First-principles data

1. Co2TiS4 (P-3m1): r2SCAN meta-GGA formation energy per atom -0.83 eV/atom
2. SnV2 (I4/mmm): r2SCAN meta-GGA formation energy per atom -0.17 eV/atom
3. ScZnCH (R-3m): r2SCAN meta-GGA formation energy per atom -0.32 eV/atom
4. V4PtN3 (P63/mmc), nonmagnetic calculation: r2SCAN meta-GGA formation energy per atom -1.03 eV/atom